First-principles data

- PtPdTe3Se, point defect V(Te)^0 (site 1 of 3) in a sheet, 24-atom simulation cell, with respect to the elemental phases: BEEF-vdW formation energy E_f 1.09 eV
- Mg5VO6 [C2/m, monoclinic], point defect F(i)^0, 36-atom simulation cell, with respect to the elemental phases: DFT (r2SCAN) formation energy E_f 0.01 eV
- MnVSe3 [Pm, monoclinic], point defect Vac(Mn)^0, 30-atom simulation cell, with respect to the elemental phases: DFT (r2SCAN) (remark: doubtful: it includes the strain energy of another functional's geometry) formation energy E_f 2.23 eV
- Nb3In [P4/mmm, tetragonal], point defect V(In)^0, supercell of 32 atoms, under niobium-rich conditions: hybrid DFT (HSE06) (remark: doubtful: it includes the strain energy of another functional's geometry) formation energy E_f 2.68 eV
- ordered LaZn2Sn0.5Ge1.5 [P-4m2, tetragonal], point defect V(Ge)^0 (5-fold site), 30-atom simulation cell, with respect to the elemental phases: hybrid DFT (HSE06) (remark: doubtful: it includes the strain energy of another functional's geometry) formation energy E_f -0.17 eV
- La8AsTe4S3 [R-3m, rhombohedral], point defect Te(S)^0, 32-atom simulation cell, with respect to the elemental phases: PET-OMAD-S (machine-learned potential) formation energy E_f 1.51 eV
- Ba3Au2Zn2P4 [P-3m1, trigonal], point defect V(Au)^0, 33-atom simulation cell, with respect to the elemental phases: hybrid DFT (HSE06) (remark: doubtful: it includes the strain energy of another functional's geometry) formation energy E_f 0.96 eV
- Zr3Ge [P1, triclinic], point defect Zr(i)^0, supercell of 32 atoms, under zirconium-rich conditions: AM05 (remark: doubtful: it includes the strain energy of another functional's geometry) formation energy E_f 2.81 eV